[PBE+U] CuVP2O8 (P2_1/m): magnetic moment = 0.00 μB per atom
[GGA-PBEsol] SnSi4C5 (R3m), +1.6% uniaxial strain along [0001]: calculated smallest direct gap = 2.354 eV